Calculated properties

| compound | symmetry | system | method | result |
|---|---|---|---|---|
| ZnHfO3 | R3c | - | DFT-r2SCAN | hole effective mass (harmonic mean over directions) 2.898 mₑ |
| FeCo2Ni4Au | Pmm2 | +2% biaxial strain in the (100) plane | DFT-PBE | net magnetization 1.1 μB/atom |